Calculations on Zr3NbN4 (Imma) with optB88-vdW yield a density of states within about 0.4 eV of the Fermi level of 0.397 states/eV per atom.

Calculations on WRuIr2O8 (Cmmm) with DFT-LDA yield a density of states within about 0.4 eV of the Fermi level of 0.417 states/eV per atom.

With DFT (PBEsol), we obtain for Ta4Ru2C3N3 (P-62m) (+3% equibiaxial strain in (10-10), other strain components zero) (remark: doubtful) a density of states within about 0.4 eV of the Fermi level of 0.569 states/eV per atom.

Calculations on HfTi2NbSi8 (Pm) with DFT (PBEsol) yield a density of states within about 0.4 eV of the Fermi level of 0.368 states/eV per atom.

With PBE+D3(BJ), we obtain for Hf3ReS4Se4 (P3m1) (at 4 GPa) a density of states within about 0.4 eV of the Fermi level of 0.341 states/eV per atom and a largest spin moment on one atom of 0.000 μB.

Calculations on Hf2ZrNbO8 (Pmm2) (-1.5% uniaxial deformation along [100]) with DFT (PBE) (remark: doubtful) yield a density of states within about 0.4 eV of the Fermi level of 0.261 states/eV per atom.

With DFT-LDA, we obtain for Mo3SnS8 (Imm2) a density of states within about 0.4 eV of the Fermi level of 0.225 states/eV per atom.

Calculations on VTaC2 (P-6) with DFT (PBE) (remark: doubtful: the average over energy may be far from the value at the Fermi level itself, and can even change the other way) yield a density of states within about 0.4 eV of the Fermi level of 0.526 states/eV per atom.

With DFT (PBEsol), we obtain for ordered Si1.5Ge0.5C (Cm) (P = 6 GPa) a density of states within about 0.4 eV of the Fermi level of 0.180 states/eV per atom.

With r2SCAN meta-GGA, we obtain for Cr2MnSb3 (P-3m1) ((0001) in-plane biaxial strain of -0.5%) a density of states within about 0.4 eV of the Fermi level of 0.437 states/eV per atom, a spin polarisation near the Fermi level of 24.58 % and a largest spin moment on one atom of 3.467 μB.

Calculations on ordered W0.375Mo0.625N (P-6m2) (+0.75% uniaxial deformation along [0001]) with r2SCAN meta-GGA yield a density of states within about 0.4 eV of the Fermi level of 0.365 states/eV per atom, an energy relative to the unstrained cell of 1.151 meV/atom and a uniaxial stress, positive in tension of 4.914 GPa.

With WC, we obtain for Pt3PdSi2 (Amm2) (-2% biaxial strain in the (010) plane) a density of states within about 0.4 eV of the Fermi level of 0.179 states/eV per atom.

Calculations on ordered PdGe0.125Si0.875 (Pm) with DFT (PBE) yield a density of states within about 0.4 eV of the Fermi level of 0.278 states/eV per atom.

Calculations on Nb5N6 (P63/mcm) (-3% biaxial strain in the (0001) plane) with r2SCAN meta-GGA yield a density of states within about 0.4 eV of the Fermi level of 0.306 states/eV per atom, an energy relative to the unstrained cell of 40.82 meV/atom and a mean in-plane stress, positive in tension of -20.27 GPa.

With DFT (PBE), we obtain for YAu4Al8 (I4/mmm) a density of states within about 0.4 eV of the Fermi level of 0.348 states/eV per atom.

Calculations on HfNbAlC (P-3m1) (P-3m1 ordering, 0% unlike pairs) with TPSS yield a density of states within about 0.4 eV of the Fermi level of 0.346 states/eV per atom.

With DFT-LDA, we obtain for AlB5P6 (Amm2) (at 2 GPa) a density of states within about 0.4 eV of the Fermi level of 0.085 states/eV per atom.

With DFT (PBEsol), we obtain for HgBa2Ca2Cu3O8 (P4/mmm) ((100) in-plane biaxial strain of -0.75%) a density of states within about 0.4 eV of the Fermi level of 0.159 states/eV per atom, an energy relative to the unstrained cell of 1.036 meV/atom and a mean in-plane stress, positive in tension of -1.290 GPa.

With DFT-LDA, we obtain for ordered Sr0.5Ca0.5Pt5 (P6/mmm) a density of states within about 0.4 eV of the Fermi level of 0.718 states/eV per atom.

With DFT (PBEsol), we obtain for RuNiCuAl3 (Cmcm) a density of states within about 0.4 eV of the Fermi level of 0.449 states/eV per atom.

Calculations on Mo3VS7Se (P3m1) (-1.5% equibiaxial strain in (0001), other strain components zero) with rev-vdW-DF2 yield a density of states within about 0.4 eV of the Fermi level of 0.202 states/eV per atom, a spin polarisation near the Fermi level of -10.03 %, a largest spin moment on one atom of 0.593 μB, an energy relative to the unstrained cell of 6.995 meV/atom and a mean in-plane stress, positive in tension of -4.100 GPa.

With DFT (PBE), we obtain for CrNbHfN3 (P3m1) (remark: not the ground state) a density of states within about 0.4 eV of the Fermi level of 0.360 states/eV per atom and a largest spin moment on one atom of 2.436 μB.

With WC, we obtain for Nb3AlC2 (P63/mmc) ((0001) in-plane biaxial strain of +2%) a density of states within about 0.4 eV of the Fermi level of 0.357 states/eV per atom.

With DFT (PBEsol), we obtain for TiV2NbO8 (Pm) (+2% biaxial strain in the (010) plane) a density of states within about 0.4 eV of the Fermi level of 0.387 states/eV per atom, a spin polarisation near the Fermi level of 80.16 %, a largest spin moment on one atom of 1.312 μB, an energy relative to the unstrained cell of 8.385 meV/atom and a mean in-plane stress, positive in tension of 4.137 GPa.